Calculated properties

* intermetallic Y3Mg3Zn2Al in P-62m: r2SCAN Al quadrupolar coupling magnitude 3.05 MHz, maximum aluminum nuclear quadrupole resonance (NQR) frequency 0.915 MHz